First-principles data

At the HSE06 level, a B$_{\mathrm{Si}}^{0}$ center in MnMo$_4$B$_2$Si (Fmmm, orthorhombic) (32-atom host supercell) (remark: not the ground state) shows a density of states within about 0.4 eV of the Fermi level of 0.383 states/eV per atom, a spin polarisation near the Fermi level of 23.39 %, a net spin moment of the cell of 11.93 μB and a largest spin moment on one atom of 3.386 μB.
According to HSE12, a Sn$_{\mathrm{Se}}$ center (site 1 of 4) in 4Hc-TaSe$_2$ (P6$_3$mc, hexagonal) (1 of 24 replaced) has a density of states within about 0.4 eV of the Fermi level of 0.404 states/eV per atom.
According to SOGGA, a Bi$_{\mathrm{Ti}}$ center (site 1 of 4) in NbTi$_7$N$_8$ (R$\bar{3}$m, rhombohedral) (with 3.57% bismuth) has a density of states within about 0.4 eV of the Fermi level of 0.420 states/eV per atom.
According to r2SCAN, WAs$_2$ (C2/m, monoclinic) has a density of states within about 0.4 eV of the Fermi level of 0.378 states/eV per atom.